Calculations on SrCa₂As₂ (space group P3̄m1) with r²SCAN yield an orientationally averaged effective hole mass (harmonic average) of 0.613 m_0, a Voigt–Reuss–Hill shear modulus of 23.24 GPa, a modulus of elasticity (Hill average) of 58.43 GPa, an elastic constant C11 of 74.17 GPa and an elastic constant C12 of 32.23 GPa. Calculations on 2H-WTe2 (space group P63/mmc) with TM (remark: doubtful) yield an orientationally averaged effective hole mass (harmonic average) of 0.469 m_0. With non-SCC DFTB+LJ (tight binding), we obtain for C20H10N2 (space group P-1) (at 3 GPa) an orientationally averaged effective hole mass (harmonic average) of 5.857 m_0. With LDA, we obtain for a free-standing 2D crystal of ScGeBiTe₄ (biaxially strained in plane by +1.5%) an orientationally averaged effective hole mass (harmonic average) of 0.572 m_0. With r²SCAN, we obtain for ilmenite-type ZnSnO₃ (space group R3̄) (uniaxial strain ∥ [0001]: -3%, transverse dimensions constant) an orientationally averaged effective hole mass (harmonic average) of 2.912 m_0, an energy difference ΔE with respect to the unstrained lattice of 8.020 meV per atom and a uniaxial stress (+ tensile, − compressive) of -7.205 GPa. Calculations on C3H20N4O10 (space group Fmm2) (at 4 GPa) with rVV10 (remark: doubtful) yield an orientationally averaged effective hole mass (harmonic average) of 5.097 m_0. Calculations on C₁₈H₁₆Cl₂N₄Pd (space group P1̄) (under 2 GPa pressure) with r²SCAN (remark: doubtful) yield an orientationally averaged effective hole mass (harmonic average) of 5.085 m_0. With r2SCAN+D3(BJ), we obtain for Ga₂SeS (space group R3m) an orientationally averaged effective hole mass (harmonic average) of 0.396 m_0. Calculations on C₆H₅BrN₂ (space group P1̄) with r2SCAN+D3(BJ) (remark: doubtful) yield an orientationally averaged effective hole mass (harmonic average) of 4.099 m_0. Calculations on sulvanite Cu3VS4 (space group P-43m) with optB88-vdW yield an orientationally averaged effective hole mass (harmonic average) of 0.721 m_0. With LDA, we obtain for Au2GeSe3 (space group Cmc21) (+1.5% biaxial strain in the (100) plane, other dimensions held) an orientationally averaged effective hole mass (harmonic average) of 0.886 m_0. Calculations on BaLa₂MgS₅ (space group I4/mcm) (ε_[110] = +1%, uniaxial) with r²SCAN yield an orientationally averaged effective hole mass (harmonic average) of 0.756 m_0, an energy difference ΔE with respect to the unstrained lattice of 0.636 meV per atom and a uniaxial stress (+ tensile, − compressive) of 0.872 GPa. Calculations on a sheet of GdI3 with EV93 yield an orientationally averaged effective hole mass (harmonic average) of 0.507 m_0 and a maximum spin magnetic moment on a single atom of 6.761 Bohr magnetons. With PBEsol, we obtain for KGaS₂ (space group I4̄2d) an orientationally averaged effective hole mass (harmonic average) of 0.735 m_0, a Voigt–Reuss–Hill shear modulus of 10.91 GPa, a modulus of elasticity (Hill average) of 29.43 GPa, an elastic constant C11 of 79.28 GPa and an elastic constant C12 of 28.71 GPa. Calculations on CsRbSnF6 (space group P312) with PBEsol (remark: doubtful) yield an orientationally averaged effective hole mass (harmonic average) of 3.997 m_0. With SG4, we obtain for Sr₂SH₂ (space group P3̄m1) an orientationally averaged effective hole mass (harmonic average) of 0.524 m_0, a Voigt–Reuss–Hill shear modulus of 28.13 GPa, a modulus of elasticity (Hill average) of 69.50 GPa, an elastic constant C11 of 77.80 GPa and an elastic constant C12 of 22.83 GPa. Calculations on C13H10N4O5 (space group C2) (+3% biaxial strain in the (010) plane) with r2SCAN+D3(BJ)-ATM (remark: doubtful) yield an orientationally averaged effective hole mass (harmonic average) of 5.476 m_0. Calculations on Al6Sn5 (space group R-3c) with LMBJ (remark: doubtful: the gap is so narrow that the bands may be inverted) yield an orientationally averaged effective hole mass (harmonic average) of 0.104 m_0. With LMBJ, we obtain for BaNa2GeSSe3 (space group Cm) (+2% biaxial strain in the (001) plane) an orientationally averaged effective hole mass (harmonic average) of 1.368 m_0. With GAM, we obtain for MgHg₄Zn₃S₈ (space group P3m1) an orientationally averaged effective hole mass (harmonic average) of 0.386 m_0. With AM05, we obtain for Mg₃ZnPb₂S₄Se₂ (space group P1) an orientationally averaged effective hole mass (harmonic average) of 1.155 m_0. With rVV10, we obtain for C20H14N4 (space group P-1) (at 3 GPa) an orientationally averaged effective hole mass (harmonic average) of 1.577 m_0. With GAM, we obtain for MgBe2Zn2S5 (space group R3m) an orientationally averaged effective hole mass (harmonic average) of 0.638 m_0. Calculations on MnInAsSe (space group R3m) with r²SCAN (remark: not the ground state) yield an orientationally averaged effective hole mass (harmonic average) of 0.127 m_0, a Voigt–Reuss–Hill shear modulus of 21.30 GPa, a modulus of elasticity (Hill average) of 56.65 GPa, an elastic constant C11 of 94.35 GPa, an elastic constant C12 of 43.18 GPa and an elastic constant C13 of 34.41 GPa.